Calculated properties

LDA gives Sc₅ZrRu₆ (Immm, No. 71) (remark: doubtful: it includes the strain energy of another functional's geometry) a formation energy of -0.59 eV per atom.
HSE06 gives Nb₂IrPdSi₂ (Pmc2₁, No. 26) (remark: doubtful: it includes the strain energy of another functional's geometry) a formation energy of -0.91 eV per atom.
HSE06 predicts that In4AlP2Sb3 (Imm2) has a formation energy of -0.25 eV per atom.
PET-OMat-S (machine-learned potential) gives Sc₆GeTe₃S₂ (C2, No. 5) a formation energy of -1.32 eV per atom.
revTPSS predicts that Cu₃NiTe₂Se₂ (Cmm2, No. 35) (remark: doubtful: it includes the strain energy of another functional's geometry) has a formation energy of -0.01 eV per atom.
LDA predicts that BaS2O (Aea2) (remark: doubtful: it includes the strain energy of another functional's geometry) has a formation energy of -1.22 eV per atom.
r²SCAN predicts that Ni₆Zn₂Ge (P6̄2m, No. 189) has a formation energy of -0.12 eV per atom.
r²SCAN+D3(BJ) predicts that Al₃In₂GaSe₆ (Cm, No. 8) has a formation energy of -0.75 eV per atom.
GGA-PBEsol gives BaSrIr₂ (Pmc2₁, No. 26) a formation energy of -0.15 eV per atom.
r²SCAN predicts that BaPt₃As (Cmcm, No. 63) has a formation energy of -0.73 eV per atom.
SevenNet-0 (machine-learned potential) gives Sc₂Cu₂Sn (Cmmm, No. 65) a formation energy of -0.47 eV per atom.
GGA-PBEsol gives Ag8SbAsP (C2) a formation energy of 0.12 eV per atom.
MS-PBEl gives Cs2AgAs (Cmcm) a formation energy of -0.37 eV per atom.
LDA predicts that MnB₃ (C2/m, No. 12) (remark: doubtful: it includes the strain energy of another functional's geometry) has a formation energy of -0.28 eV per atom.
PET-MAD-S 1.6 (machine-learned potential) predicts that Mg₃ZrTa₂Zn₃Sn₃ (P1̄, No. 2) has a formation energy of -0.04 eV per atom.
GGA-PBEsol predicts that ZrMnZn2Cu2 (Imm2) has a formation energy of -0.11 eV per atom.